Computed values

Q: What does PBEsol ΔSCF on r2SCAN+rVV10 geometries give for a surface Zr atom (bonded to 6 O, and to Cl of the adsorbate; 1.5 Å below the adsorbate-free surface's top heavy atom) beside intact adsorbed SiH2Cl2 on hydroxylated monoclinic ZrO2(-111) surface (4.5 bridging OH/nm²) (surface coverage 0.75 nm⁻²) (remark: its lab check passed, but had no case like this; at best metastable, as a reacted form is lower; a bond of the surface opens; less sure for a transition metal in a compound)?
A: The core-level Zr 3d5/2 binding-energy shift (relative to the substrate's own line) is 0.12 eV.